Computed values

formula; system; method; remark; stretching force constant between Cu and N (the 2 nearest N) [eV/Å²]; stretching force constant between Cu and N (the 3rd nearest N) [eV/Å²]; stretching force constant between Cu and N (the 4th nearest N) [eV/Å²]
wurtzite GaN; copper substitutional on gallium, neutral defect with 2 unpaired electrons; PBEsol; "its small supercell probably lowers the symmetry; rough, as its electronic state depends on the k-points; sensitive to a small gap between the defect's levels"; 4.8; 4.5; 4.1